- Y2Zr2O4NI3 in P21/m: r2SCAN+rVV10 computed band gap 2.53 eV